Calculated properties

rhombohedral BaTiO3 [R3m], Fe on Ti's site by HSE06 hybrid DFT => shortest Fe–O separation, defect charge +1 1.73 angstrom, Δr(Fe) from the lattice site, q = +1 0.15 angstrom, shortest Fe–O separation, defect charge -1 1.99 angstrom, Δr(Fe) from the lattice site, q = -1 0.05 angstrom, shortest Fe–O separation, defect charge -2 2.09 angstrom, Δr(Fe) from the lattice site, q = -2 0.13 angstrom
B-tantala, iron substitutional on tantalum (Fe_{Ta}) by r2SCAN meta-GGA => shortest Fe–O separation, defect charge +1 1.72 angstrom, Δr(Fe) from the lattice site, q = +1 0.20 angstrom, shortest Fe–O separation, defect charge -3 1.93 angstrom, Δr(Fe) from the lattice site, q = -3 0.04 angstrom
rhombohedral ordered PbZr0.5Ti0.5O3 [No. 160], iron substitutional on lead (Fe_{Pb}), lattice site of multiplicity 3 and Wyckoff letter a, bonded to 9 O, bond lengths averaging 2.77 Å by HSE06 hybrid DFT => shortest Fe–O separation, defect charge 0 2.01 angstrom, Δr(Fe) from the lattice site, q = 0 1.19 angstrom, shortest Fe–O separation, defect charge -1 1.97 angstrom, Δr(Fe) from the lattice site, q = -1 1.28 angstrom, shortest Fe–O separation, defect charge -2 2.01 angstrom, Δr(Fe) from the lattice site, q = -2 1.26 angstrom